Simulation summary

compound  symmetry  system  method  result
Ba2Ca2SbBiS  I4mm  (100) surface, 13.0 Å film  SevenNet-0 (machine-learned potential)  surface formation energy 0.4 J m⁻²
Mo2Rh2Pt5  C2/m  -  LDA  theoretical band-gap energy 0.0 eV
Au3 Ba1 Ge1  -  (100)-oriented slab, about 12 Å thick (on the ordered crystal's own axes), with Ag for the outermost Au  PBEsol  electron work function 3.7 eV
MnCoSn4  -  (100) film, about 10 Å thick, with Al for the outermost Sn  PBEsol+DMFT  highest long-lived on-site d-electron moment in the paramagnetic (PM) phase 3.015 μ_B; largest instantaneous d-shell magnetic moment 3.253 μ_B